Computed values

1. ordered NbSe0.5S0.5 (#187): PET-MAD-S 1.6 (machine-learned potential) elastic constant C44 148.3 GPa, Poisson's ratio (Hill average) 0.256, longitudinal speed of sound in a polycrystal 5.923 km/s, transverse speed of sound in a polycrystal 3.393 km/s, elastic Debye temperature 440.0 K
2. AlFeBi2O6 (#146): PET-OMat-S (machine-learned potential) (remark: not the ground state) elastic constant C44 48.06 GPa, Poisson's ratio (Hill average) 0.292, longitudinal speed of sound in a polycrystal 4.831 km/s, transverse speed of sound in a polycrystal 2.620 km/s, elastic Debye temperature 378.7 K